## CH3CCHC adsorbed on Ni(111)
rev-vdW-DF2 results
nearest surface Ni distance from adsorbate C: 1.82 Å
maximum C-C bond length within the adsorbate: 1.51 Å
C–H bond length in the adsorbate: 1.10 Å